Calculated properties

compound	symmetry	system	theory	remark	highest Γ-point phonon frequency [cm^-1]
Bi2Si2O7	C2/m	12 GPa	r²SCAN	without LO-TO splitting	1014
intermetallic TiAg2Al	Fm-3m	-	PBEsol	without LO-TO splitting	232
stannite Cu2ZnSiTe4	I-42m	1.5 GPa	r²SCAN	without LO-TO splitting	357
MgZn5CdSe7	Cm	-	MACE-MPA-0 (machine-learned potential)	without LO-TO splitting	283